TM predicts that Ba6In2ON in Fm-3m (remark: doubtful: the cell and its end members may not have kept one structure) has an enthalpy of mixing ΔH_mix from the Pm-3m end members Ba3InO and Ba3InN of -20.16 meV atom⁻¹.